DFT results

polar orthorhombic HfO₂ in Pca2₁, Si replacing Hf, charge +1, spin 1/2, about C1 symmetry, nucleus: O with 3 Hf at 2.00 to 2.22 Å, 2.84 Å from the atom with the most spin; DD-PBE0 on HSE06 geometries (remark: the electron may be partly the host's own); ¹⁷O Fermi contact term -5.24 MHz; b(¹⁷O) in A∥ = a + 2b -4.92 MHz; C_Q(¹⁷O) 1.77 MHz; net spin within the atom's Voronoi cell 0.027 electrons